Crystal & System & Method & Remark & Arrhenius E$_{a}$ of the reaction from the adsorbed state at 250 °C [eV] & log10 of the forward rate constant from the adsorbed state (s⁻¹) at 250 °C & log10(k$_{rev}$/s⁻¹) at 250 °C & log10 of the fraction of impinging molecules that react at 250 °C \\
\hline
methylated amorphous SiO2 (a model of SiOCH), with 2.8 Si-CH3 and 1.4 OH per nm² & reaction O-H* + Si2H6 → O-SiH2(SiH3)* + H2, 1.45 nm² cell, gas at 10 Pa & transition-state theory on ωB97M-V//r²SCAN+rVV10 & r2SCAN+rVV10 missed its lab check on sticking probabilities; one patch of a glass that a learned potential made; the slab may have a lower form & 1.63 & -4.3 & -12.5 & -16.1 \\